mBJ predicts that the point defect V(Li)[0] (site 2 of 2) in Föppl-structure LiO (32-atom cell) has a total spin moment m_s of the cell of 1 μB and a largest single-site spin moment (m_max) of 0.174 μB.

revPBE+D3 gives the point defect V(As)[0] (site 2 of 2) in Al3PAs2 (space group #156) (54-atom cell) (remark: doubtful: the moment doesn't fit the electron count, so bands are partly filled on this k-mesh) a total spin moment m_s of the cell of 0.749 μB and a largest single-site spin moment (m_max) of 0.048 μB.

vdW-DF-cx gives the point defect Pb(Ga) in monoclinic GaAlO3 (16.7% Pb) a total spin moment m_s of the cell of 0.903 μB and a largest single-site spin moment (m_max) of 0.223 μB.

vdW-DF-cx gives the point defect Cu(Cd) in ordered Mg0.8Cd0.2O (space group #87) (1 in 4) a total spin moment m_s of the cell of 1 μB and a largest single-site spin moment (m_max) of 0.543 μB.

PBEsol+U gives a vanadium-for-Zr substitution in reidite (ZrSiO4) (1 in 4) a total spin moment m_s of the cell of 0.995 μB and a largest single-site spin moment (m_max) of 1.088 μB.

HSE03 gives the point defect V(P)[0] (site 4 of 6) in Ga2AlP3 (space group #156) (36-atom cell) (remark: doubtful) a total spin moment m_s of the cell of 1 μB.

DFT-r2SCAN predicts that the point defect Au(Zn) in Mg2ZnO3 (space group #10) (1 in 8) has a total spin moment m_s of the cell of 1 μB and a largest single-site spin moment (m_max) of 0.447 μB.

DFT-r2SCAN predicts that the point defect P(O) (next to 1 Si) in sillimanite (Al2SiO5) (space group #62) (1 in 20) has a total spin moment m_s of the cell of 1 μB and a largest single-site spin moment (m_max) of 0.383 μB.